DFT results

r2SCAN run on trigonal Ca2Tl2N in P-3m1, trigonal finished: interband ε2 (3 eV) = 19, interband ε2 (5 eV) = 3.0
r2SCAN run on orthorhombic Ac3InO6 in Cmc21, orthorhombic finished: mean Bader basin volume (In) = 16.2 Å³, mean Bader basin volume (Ac) = 22.2 Å³, mean Bader basin volume (O) = 16.4 Å³
r2SCAN+rVV10 run on rhombohedral KNa2BiBr6 in R3, rhombohedral finished: volume = 32.8 Å³ per atom
r2SCAN run on monoclinic Fe2IrPd2Pt2 in C2/m, monoclinic finished: log moment slope with log volume = 0.62, hydrostatic bulk modulus = 217 GPa
r2SCAN run on hexagonal Ti5CuBi3 in P63/mcm, hexagonal finished: electrons per atom (filled shells, Ti 3d) = 3.1, band centre from the Fermi level (filled shells, Ti 3d) = -1.55 eV, electrons per atom (filled shells, Cu 3d) = 9.6, band centre from the Fermi level (filled shells, Cu 3d) = -3.36 eV, electrons per atom (filled shells, Bi 6s) = 1.6, band centre from the Fermi level (filled shells, Bi 6s) = -12.00 eV
r2SCAN+rVV10 run on K4Pu3SbS8 in R-3m finished: mean Bader charge (K) = 0.80 e, mean Bader charge (Pu) = 1.81 e, mean Bader charge (Sb) = 1.30 e, mean Bader charge (S) = -1.24 e
r2SCAN+rVV10 run on K3CeNp3S8 in R-3m finished: largest spin moment within a sphere = 3.48 μB
r2SCAN+rVV10 run on rhombohedral Cs3Bi3PaSe8 in R-3m, rhombohedral finished: formation energy = -1.07 eV per atom